First-principles data

At the HSE level, Mn2(SO4)3 (C2/c) shows a calculated least direct gap of 2.84 eV.
At the r2SCAN+rVV10 level, tetragonal ordered Mg0.25Cd0.5Zn0.25Se (I-4, no. 82) shows a hole mass (in the ab plane) of 0.86 m_e and a hole mass (along c) of 0.87 m_e.
At the r2SCAN+rVV10 shifted to the HSE06 gap level, triclinic C13H8AgF3N2O3S2 (P-1, no. 2) shows a refractive index at 589 nm (at 33° from a) of 1.58, a refractive index at 589 nm (at 32° from b) of 1.94 and a refractive index at 589 nm (at 57° from a) of 2.15.
At the r²SCAN level, Mn2CoIr (I-4m2) shows a permittivity at 633 nm (ε1) of 0.28 and a permittivity at 633 nm (ε2) of 24.